Computed values

| Compound | Symmetry | System | Theory | Remark | Result |
|---|---|---|---|---|---|
| LiAgSe | P4/nmm | +2% biaxial strain in the (001) plane, other dimensions held | MACE-MPA-0 (machine-learned potential) | - | elastic strain energy 4.378 meV per atom; ⟨σ_∥⟩ (tension positive) 1.777 GPa |
| Ba₂FeNbO₆ (barium iron niobate) | Fm3̄m | - | SCAN | doubtful: it includes the strain energy of another functional's geometry | enthalpy of formation -2.93 eV per atom |